DFT results

r²SCAN + one-dimensional multiphonon theory with HSE06 coupling predicts that the silver interstitial in beta-Si3N4 (M_tot = 0 μ_B at q = +1, M_tot = 1 μ_B at q = 0) (remark: from an extrapolated curve; other routes probably dominate; such values missed their lab check badly, and real capture can be far faster) has a direct non-radiative multiphonon capture cross-section for electrons at room temperature, defect initially in charge state +1 of 4.8e-15 cm². HSE06 + one-dimensional multiphonon theory gives a germanium-on-nitrogen substitution in wurtzite GaN [P6_3mc, hexagonal] (M_tot = 1 μ_B at q = 0, M_tot = 0 μ_B at q = -1) (remark: from an extrapolated curve; other routes probably dominate; such values missed their lab check badly, and real capture can be far faster) a hole capture cross section by direct multiphonon emission at room temperature for the defect in charge state -1 of 1.7e-20 cm², a hole capture cross section by direct multiphonon emission at 150 K for the defect in charge state -1 of 5.9e-21 cm², a hole capture cross section by direct multiphonon emission at 450 K for the defect in charge state -1 of 8.3e-20 cm², a hole capture coefficient C_p at room temperature by direct multiphonon capture, initial charge state -1 of 1.7e-13 cm³/s and an E_a(σ_p) near 300 K, q = -1 before capture of 0.08 eV. r²SCAN + one-dimensional multiphonon theory with HSE06 coupling predicts that the fluorine-hydrogen pair (F_i–H_i) in monoclinic ZnGaInO4 [P2/m, monoclinic] (ordered cation arrangement, net magnetization 1 μB (q = +1), 0 μB (q = 0)) (remark: the same atoms are lower as another defect; one charge would lose its carrier to a band; the carrier changes its orbital on the way; from an extrapolated curve; other routes probably dominate; such values missed their lab check badly, and real capture can be far faster) has a hole capture cross section by direct multiphonon emission at room temperature for the defect in charge state 0 of 4.6e-22 cm². HSE06 + one-dimensional multiphonon theory predicts that interstitial H in HfSiO4 [I41/amd] (net spin 0 μB at charge +1 and 1 μB at charge 0) (remark: one charge is never the lowest (negative U); the carrier changes its orbital on the way; one vibration describes it poorly; such values missed their lab check badly, and real capture can be far faster) has a hole capture cross section by direct multiphonon emission at room temperature for the defect in charge state 0 of 1.1e-19 cm², a hole capture cross section by direct multiphonon emission at 150 K for the defect in charge state 0 of 4.2e-20 cm², a hole capture cross section by direct multiphonon emission at 450 K for the defect in charge state 0 of 3.8e-19 cm², a hole capture coefficient C_p at room temperature by direct multiphonon capture, initial charge state 0 of 6.7e-13 cm³/s and an E_a(σ_p) near 300 K, q = 0 before capture of 0.06 eV.